Computed values

## ordered Sn₀.₂₅Si₀.₇₅ in No. 42
PET-OMAD-S (machine-learned potential) results
Debye temperature (elastic): 336.4 K

## IrAl₂ in No. 47
PBEsol results
Debye temperature (elastic): 409.9 K

## AlCuPtNi in No. 47
HSE06 results
Debye temperature (elastic): 394.7 K

## VIr2Zn in P4/mmm
PBEsol results
Debye temperature (elastic): 364.3 K

## BeMgSi₂P₄ in No. 82
PET-OMAD-S (machine-learned potential) results
Debye temperature (elastic): 535.8 K

## CdAlPS in R3m
PBEsol results
Debye temperature (elastic): 338.7 K

## TaCu₃Se₃Te in No. 160
PBEsol results
Debye temperature (elastic): 225.8 K

## Al₂GaScN₄ in No. 25
PBEsol results
Debye temperature (elastic): 650.0 K